[DFT-HSE06] CrPoBr in P2₁/m: calculated least direct gap = 1.22 eV
[DFT-r2SCAN] Sc2WN4 in Cmcm: volume = 12.4 Å³ per atom
[r²SCAN+rVV10] YCu₅S₄ in P1̄: density = 5.39 g/cm³, energy above competing phases = 39 meV/atom, cohesive energy = 4.48 eV/atom
[G0W0 from HSE06 with spin-orbit coupling] AgSbSe in P2₁/c: margin of the class by G0W0 = 1.04 eV